First-principles data

Formula  Space group  Case  Functional  Remark  Result
monoclinic Zn₂SnGeN₄  No. 7  -  PBE+D3  -  theoretical band gap Eg 0.8 eV
rhombohedral Co₂PtCu₄  No. 160  -  EAM (force field)  -  bulk modulus 147 GPa
trigonal InAlPSb  No. 156  -  PET-OMAD-S (machine-learned potential)  without LO-TO splitting  maximum zone-center phonon frequency (no LO-TO splitting) 399 cm⁻¹
tetragonal YSc₂InN₄  No. 99  biaxial ε∥ = -2.25%, (001) plane  PBEsol  -  elastic strain energy 14.10 meV atom⁻¹; mean in-plane stress σ∥ (positive = tensile) -8.217 GPa